Zn2GaAl3 in P63/mmc / DFT-r2SCAN / mean ε2 of the transitions between bands from 800 to 2500 nm 141.9 / mean absorption of a small sphere in water from 700 to 1350 nm 0.7 μm² per μm³ / mean absorption of a small sphere in water from 400 to 700 nm 2.6 μm² per μm³